Simulation summary

r²SCAN predicts that an O atom (bonded to 4 In; 3.91 Å from the defect) at interstitial H (charge +1; as a hydroxyl; nearest metals In at 2.4 Å, In at 2.4 Å, In at 2.5 Å, In at 2.7 Å and In at 3.5 Å) in In2O3 (amorphous) (remark: such values missed their lab check; a learned potential made the glass; the structure isn't a minimum in HSE06) has a quadrupole coupling C_Q of ¹⁷O of -1.47 MHz and a field-gradient asymmetry η of 0.84.
r²SCAN gives an O atom (bonded to 1 In, 1 Ga and 1 Zn; 2.72 Å from the defect) at an O vacancy holding one H (charge -1; as H on metal; the missing O was bonded to 2 In and 1 Zn; nearest metals In at 1.8 Å, In at 1.9 Å, Zn at 2.2 Å, Ga at 2.8 Å and Ga at 3.0 Å) in InGaZnO4 (amorphous) (remark: such values missed their lab check; a learned potential made the glass; the structure isn't a minimum in HSE06; it may ionize in a larger cell; metals trap two of the electrons, and in HSE06 such forms are almost never as stable as charge +1) a quadrupole coupling C_Q of ¹⁷O of 4.27 MHz and a field-gradient asymmetry η of 0.36.
r²SCAN gives an O atom (bonded to 2 In and 2 Ga; 2.45 Å from the defect) at interstitial H (charge -1; as H on metal; nearest metals In at 1.8 Å, In at 2.0 Å, Ga at 2.8 Å, Ga at 2.8 Å and In at 3.2 Å) in In-Ga-O in the amorphous phase (In:Ga at. ratio 1:5) (remark: such values missed their lab check; a learned potential made the glass; usually not the lowest form at this charge; includes a lasting rearrangement of the glass) a quadrupole coupling C_Q of ¹⁷O of 4.54 MHz and a field-gradient asymmetry η of 0.50.
LAK on r2SCAN geometries predicts that an O atom (bonded to 3 In and 1 Zn at 2.04 to 2.45 Å) in amorphous In-Zn oxide (In:Zn = 5:1) (defect-free, quenched sample 4) (remark: such values missed their lab check; a learned potential made the glass) has a quadrupole coupling C_Q of ¹⁷O of 3.95 MHz.
LAK on r2SCAN geometries predicts that an O atom (bonded to 1 In, 1 Ga and 1 Zn at 1.87 to 2.14 Å) in amorphous 2:3:1 indium-gallium-zinc oxide (pristine, quenched model 8) (remark: such values missed their lab check; a learned potential made the glass) has a quadrupole coupling C_Q of ¹⁷O of 3.06 MHz.
HSE06 on r2SCAN geometries gives an O atom (bonded to 3 In and 1 Zn; 3.84 Å from the defect) at an O vacancy (charge +2; the missing O was bonded to 2 In and 2 Zn; nearest metals In at 2.1 Å, Zn at 2.2 Å, In at 2.6 Å, Zn at 2.8 Å and In at 3.4 Å) in amorphous 5:1:3 indium-gallium-zinc oxide (remark: such values missed their lab check; a learned potential made the glass) a quadrupole coupling C_Q of ¹⁷O of -2.39 MHz.
LAK on r2SCAN geometries gives an O atom (bonded to 2 Ga and 1 Zn at 1.83 to 1.96 Å) (the lower in coupling of 2 such) in Ga-Zn-O in the amorphous phase (Ga:Zn at. ratio 2:1) (pristine, quenched model 8) (remark: such values missed their lab check; a learned potential made the glass) a quadrupole coupling C_Q of ¹⁷O of -4.58 MHz.
LAK on r2SCAN geometries gives an O atom (bonded to 3 In and 1 Zn at 2.07 to 2.20 Å) in In-Zn-O in the amorphous phase (In:Zn at. ratio 2:1) (pristine, quenched model 3) (remark: such values missed their lab check; a learned potential made the glass) a quadrupole coupling C_Q of ¹⁷O of -2.58 MHz.
r²SCAN gives an O atom (bonded to 3 In and 1 Ga; 3.85 Å from the defect) at an O vacancy (charge 0; the missing O was bonded to 1 In and 2 Zn; nearest metals Zn at 1.6 Å, In at 1.6 Å, Zn at 1.9 Å, Ga at 3.4 Å and Ga at 3.6 Å) in amorphous 1:2:1 indium-gallium-zinc oxide (remark: such values missed their lab check; a learned potential made the glass) a quadrupole coupling C_Q of ¹⁷O of 2.54 MHz and a field-gradient asymmetry η of 0.55.
HSE06 on r2SCAN geometries gives an O atom (bonded to 2 In and 1 Ga; 3.16 Å from the defect) at interstitial H (charge -1; as H on metal; nearest metals In at 1.8 Å, In at 2.1 Å, In at 2.3 Å, In at 2.8 Å and In at 3.5 Å) in In-Ga-O in the amorphous phase (In:Ga at. ratio 3:1) (remark: such values missed their lab check; a learned potential made the glass; usually not the lowest form at this charge) a quadrupole coupling C_Q of ¹⁷O of 5.99 MHz.
LAK on r2SCAN geometries gives an O atom (of a hydroxyl; neighbours Ga at 1.85 Å (which has 4 O), Ga at 2.10 Å (5 O), In at 2.37 Å (5 O); H at 1.014 Å; 1.01 Å from the defect) at interstitial H (charge -1; as a hydroxyl; nearest metals Ga at 2.2 Å, Ga at 2.7 Å, Ga at 2.7 Å, Ga at 2.8 Å and In at 3.0 Å) in amorphous 1:4:1 indium-gallium-zinc oxide (remark: such values missed their lab check; a learned potential made the glass; metals trap two of the electrons, and in HSE06 such forms are almost never as stable as charge +1; includes a lasting rearrangement of the glass) a quadrupole coupling C_Q of ¹⁷O of 4.71 MHz and a field-gradient asymmetry η of 0.69.
r2SCAN with semicore states predicts that an O atom (bonded to 1 In and 3 Ga at 1.88 to 2.39 Å) in In-Ga-O in the amorphous phase (In:Ga at. ratio 1:2) (pristine, quenched model 3) (remark: such values missed their lab check; a learned potential made the glass) has a quadrupole coupling C_Q of ¹⁷O of 2.62 MHz.
LAK on r2SCAN geometries predicts that an O atom (bonded to 1 Ga and 2 Zn at 1.83 to 1.95 Å) in Ga-Zn-O in the amorphous phase (Ga:Zn at. ratio 1:2) (pristine, quenched model 6) (remark: such values missed their lab check; a learned potential made the glass; the sign means little, as η is near 1) has a quadrupole coupling C_Q of ¹⁷O of 4.06 MHz.
r2SCAN with semicore states gives an O atom (bonded to 2 Ga and 1 Zn at 1.86 to 1.99 Å) in amorphous In-Ga-Zn oxide (In:Ga:Zn = 3:2:1) (defect-free, quenched sample 3) (remark: such values missed their lab check; a learned potential made the glass) a quadrupole coupling C_Q of ¹⁷O of 5.67 MHz.
HSE06 on r2SCAN geometries gives an O atom (bonded to 3 In; 3.23 Å from the defect) at an O vacancy (charge 0; the missing O was bonded to 4 In; nearest metals In at 1.6 Å, In at 1.9 Å, In at 2.0 Å, In at 2.7 Å and In at 3.6 Å) in amorphous 4:1:1 indium-gallium-zinc oxide (remark: such values missed their lab check; a learned potential made the glass) a quadrupole coupling C_Q of ¹⁷O of 5.67 MHz.
HSE06 on r2SCAN geometries predicts that an O atom (neighbours Zn at 1.95 Å (which has 4 O), Zn at 1.97 Å (4 O), Zn at 1.97 Å (4 O), Zn at 2.13 Å (4 O); 2.77 Å from the defect) at interstitial H (charge -1; as H on metal; nearest metals Zn at 1.7 Å, Zn at 1.8 Å, Zn at 2.9 Å, Zn at 2.9 Å and In at 3.1 Å) in amorphous 5:1:6 indium-gallium-zinc oxide (remark: such values missed their lab check; a learned potential made the glass; usually not the lowest form at this charge; the sign means little, as η is near 1) has a quadrupole coupling C_Q of ¹⁷O of -2.77 MHz and a field-gradient asymmetry η of 0.95.
HSE06 on r2SCAN geometries gives an O atom (bonded to 1 In, 1 Ga and 1 Zn; 2.48 Å from the defect) at an O vacancy holding one H (charge -1; as H on metal; the missing O was bonded to 3 In and 1 Ga; nearest metals In at 1.8 Å, Ga at 1.9 Å, In at 2.4 Å, In at 2.8 Å and In at 3.4 Å) in amorphous 10:1:1 indium-gallium-zinc oxide (remark: such values missed their lab check; a learned potential made the glass; it may ionize in a larger cell; metals trap two of the electrons, and in HSE06 such forms are almost never as stable as charge +1) a quadrupole coupling C_Q of ¹⁷O of 4.22 MHz.
LAK on r2SCAN geometries gives an O atom (bonded to 2 In and 2 Zn; 3.58 Å from the defect) at interstitial H (charge -1; as H on metal; nearest metals Zn at 1.6 Å, In at 1.8 Å, Zn at 2.4 Å, Zn at 2.9 Å and Zn at 3.1 Å) in In-Zn-O in the amorphous phase (In:Zn at. ratio 1:2) (remark: such values missed their lab check; a learned potential made the glass; usually not the lowest form at this charge) a quadrupole coupling C_Q of ¹⁷O of -3.09 MHz.
HSE06 on r2SCAN geometries gives an O atom (bonded to 4 Zn; 2.95 Å from the defect) at interstitial H (charge -1; as a hydroxyl; nearest metals Zn at 2.5 Å, Zn at 2.6 Å, Zn at 2.7 Å, Zn at 2.7 Å and Zn at 2.8 Å) in In-Zn-O in the amorphous phase (In:Zn at. ratio 1:3) (remark: such values missed their lab check; a learned potential made the glass; it may ionize in a larger cell; metals trap two of the electrons, and in HSE06 such forms are almost never as stable as charge +1; includes a lasting rearrangement of the glass; the sign means little, as η is near 1) a quadrupole coupling C_Q of ¹⁷O of 1.39 MHz.
r2SCAN with semicore states predicts that an O atom (bonded to 4 Zn at 1.91 to 1.98 Å) in amorphous In-Ga-Zn oxide (In:Ga:Zn = 1:3:6) (defect-free, quenched sample 8) (remark: such values missed their lab check; a learned potential made the glass) has a quadrupole coupling C_Q of ¹⁷O of 1.32 MHz.
HSE06 on r2SCAN geometries gives an O atom (bonded to 2 In and 1 Ga; 2.97 Å from the defect) at interstitial H (charge +1; as a hydroxyl; nearest metals Ga at 2.5 Å, In at 2.7 Å, In at 2.7 Å, Ga at 2.8 Å and In at 3.1 Å) in In-Ga-O in the amorphous phase (In:Ga at. ratio 1:1) (remark: such values missed their lab check; a learned potential made the glass) a quadrupole coupling C_Q of ¹⁷O of 4.74 MHz.
r²SCAN gives an O atom (bonded to 1 In, 1 Ga and 2 Zn; 3.02 Å from the defect) at an O vacancy holding one H (charge -1; as H on metal; the missing O was bonded to 1 In and 3 Zn; nearest metals Zn at 2.0 Å, Zn at 2.2 Å, In at 2.2 Å, Zn at 2.4 Å and Zn at 3.2 Å) in amorphous 2:1:3 indium-gallium-zinc oxide (remark: such values missed their lab check; a learned potential made the glass; it may ionize in a larger cell; metals trap two of the electrons, and in HSE06 such forms are almost never as stable as charge +1; the sign means little, as η is near 1) a quadrupole coupling C_Q of ¹⁷O of -1.98 MHz and a field-gradient asymmetry η of 0.94.
r²SCAN predicts that an O atom (bonded to 1 In and 2 Ga; 2.60 Å from the defect) at interstitial H (charge -1; as a hydroxyl; nearest metals Ga at 2.6 Å, Ga at 2.7 Å, In at 2.7 Å, In at 2.8 Å and In at 3.2 Å) in amorphous In-Ga-Zn oxide (In:Ga:Zn = 3:1:1) (remark: such values missed their lab check; a learned potential made the glass; metals trap two of the electrons, and in HSE06 such forms are almost never as stable as charge +1) has a quadrupole coupling C_Q of ¹⁷O of 3.77 MHz and a field-gradient asymmetry η of 0.30.
HSE06 on r2SCAN geometries gives an O atom (bonded to 3 In and 1 Zn; to 2 In and 1 Zn without the defect; 2.89 Å from the defect) at interstitial H (charge +1; as a hydroxyl; nearest metals Zn at 2.4 Å, Zn at 2.4 Å, Zn at 2.5 Å, In at 2.7 Å and Zn at 2.7 Å) in In-Zn-O in the amorphous phase (In:Zn at. ratio 1:5) (remark: such values missed their lab check; a learned potential made the glass) a quadrupole coupling C_Q of ¹⁷O of 2.94 MHz.